[vdW-DF2] SiMe3Cl adsorbed on bare θ-TaN(0001), ending in Ta, coverage 1.12 per nm², intact (remark: the same calculation in r2SCAN+rVV10 missed its lab check; the surface is metastable, as it has a lower form; at best metastable, as a reacted form is lower in r2SCAN+rVV10): Ead (negative values indicate attraction to the surface) = -0.42 eV
[r²SCAN] In-Ga-Zn oxide (amorphous, 10:1:1 metal atomic ratio), O atom (bonded to 2 In, 1 Ga and 1 Zn; to 2 In and 1 Ga without the defect; 3.60 Å from the defect) at interstitial H (charge +1; as a hydroxyl; nearest metals Zn at 2.4 Å, In at 2.6 Å, Ga at 2.6 Å, In at 2.7 Å and In at 2.8 Å) (remark: not checked against measurements; a learned potential made the glass; without the cell's charged background, about 0.2 eV higher per unit of positive charge; with the core hole its sign may differ): initial-state chemical shift of the O 1s binding energy from its mean in the defect-free film = 0.55 eV, O 1s BE shift (initial state only, same atom, defective minus pristine) = 0.44 eV
[HSE06 on r²SCAN geometries] Ga2O3 in the amorphous phase, O atom (bonded to 3 Ga; 3.46 Å from the defect) at interstitial H (charge -1; as a hydroxyl; nearest metals Ga at 2.4 Å, Ga at 2.6 Å, Ga at 2.7 Å, Ga at 2.8 Å and Ga at 2.9 Å) (remark: such values missed their lab check; a learned potential made the glass; metals trap two of the electrons, and in HSE06 such forms are almost never as stable as charge +1; includes a lasting rearrangement of the glass): ¹⁷O quadrupolar coupling constant C_Q = 6.44 MHz
[ωB97M-V//ωB97X-D3(BJ)] gaseous NbH3, name: niobium trihydride: niobium 4d content of the orbital containing the added electron in the relaxed negative ion = 73 %, niobium 5s content of the orbital containing the added electron in the relaxed negative ion = 23 %, fraction of the excess-electron orbital not spanned by the occupied free-atom shells at the anion equilibrium geometry = 4 %, root-mean-square orbital radius r_rms of the excess electron (relaxed anion) = 1.7 Å
[r²SCAN+rVV10] vacancy-compensated, anion-doped Pca2₁ ZrO2 with N on 3.12% of anion sites and 1.56% of O sites empty, (001) film at -2% biaxial strain, Zr32O61N2 cell (remark: not checked against measurements): lattice constant a = 5.161 Å, unit-cell edge b = 4.963 Å, c-axis lattice constant = 5.172 Å
[transition-state theory on PBE0-D3(BJ)] gas-phase reaction SbH2(iBu) → SbH + isobutane (remark: not checked against measurements; the products need a change of spin): log10[k∞(200 °C)/s⁻¹] = -6.0, log10[k∞(300 °C)/s⁻¹] = -2.6, log10[k∞(400 °C)/s⁻¹] = -0.2
[ωB97M-V//r²SCAN+rVV10] atomic O adsorbed on β-Si3N4(0001) with 6.0 Si-H and 6.0 NH per nm², coverage 0.67 per nm², reacted: OH (with H from the surface, on Si) (remark: not checked against measurements; other products may be lower): adsorption energy of the reacted state relative to the gas-phase molecule (negative if exothermic) = -6.49 eV
[ωB97M-V/C-PCM//B3LYP-D4] the aqueous reaction H2O2 + GeH2(GeH3)2 → H2O + GeH2(GeH3)(OGeH3), undissociated molecules at 1 mol/L in pure water, no explicit solvent (remark: checked against only a few measurements): reaction Gibbs energy ΔrG at 25 °C = -335.0 kJ/mol
[scalar-relativistic r²SCAN] Sb–W pair (neutral atoms, isolated), lowest electronic state found: E_HOMO at R = 0.9 Å = -4.98 eV, E_HOMO at R = 1 Å = -4.99 eV, E_HOMO at R = 1.1 Å = -4.97 eV, E_HOMO at R = 1.2 Å = -4.79 eV, E_HOMO at R = 1.3 Å = -4.70 eV, E_HOMO at R = 1.4 Å = -4.48 eV
[r²SCAN] N dangling bond (backed by three Ga) with O in place of the N near the interface of Al2SiO5 on GaN(0001), 1.2 Å into the GaN from interface 2, the N face, (000-1), of GaN against Al2SiO5 (remark: one site in one model; not checked against measurements): passivation reaction energy (negative if exothermic) exchanging atoms with O2 molecules and N2 molecules (Fermi level at mid-gap of GaN) = -4.01 eV
[r²SCAN] Ga-doped Si3Ge (P-4m2, 6.25% of Ge sites substituted, 7.5×10²⁰ cm⁻³), ordered alloy, periodic array of neutral dopants, at the undoped r2SCAN lattice, no spin-orbit coupling (remark: the same calculation in HSE06 missed its lab check): calculated energy gap change due to doping, between the band edges of host character = -0.037 eV
[r²SCAN+rVV10//rev-vdW-DF2] CH3CH on Si-terminated Mo5Si3(110) (remark: the same calculation in rev-vdW-DF2 missed its lab check): E_f (vs. CH4(g), H2(g)) = 1.27 eV
[transition-state theory with Eckart tunneling on ωB97M-V//ωB97X-D3(BJ)] protonolysis reaction NbCl5(g) + N2H4(g) → Nb(NH2NH)Cl4(g) + HCl(g) (remark: this method missed its lab check on rates; overstated, as the saddle lies below the reactants): log10 k_HPL at 100 °C (k in cm³/molecule/s) = -13.2, log10 k_HPL at 200 °C (k in cm³/molecule/s) = -13.6, log10 k_HPL at 300 °C (k in cm³/molecule/s) = -13.9, log10 k_HPL at 400 °C (k in cm³/molecule/s) = -14.1
[ωB97X-D3(BJ)] gaseous Se(OH)(OiPr), name: hydroxo(isopropoxo)selenium: shortest Se–O bond length (central atom to ligand) = 1.767 Å, longest centre–ligand distance r_max(Se–O) = 1.785 Å, θ(O–Se–O) = 100 degrees
[CCSD(T)//PBE0-D3(BJ)] gas-phase reaction GaMe2I → GaMeI + Me (remark: not checked against measurements): BDE at 298 K = 309.7 kJ/mol
[r²SCAN on r²SCAN+rVV10 geometries] a free-standing (001) film of 10 cation layers cut from anatase (I41/amd) TiO2, bare (remark: not checked against measurements; these methods wrongly put other TiO2 phases below rutile): energy relative to bulk rutile (P42/mnm) = 166.8 meV per cation, ΔE_bulk of the parent crystal vs. rutile (P42/mnm) = -42.5 meV per cation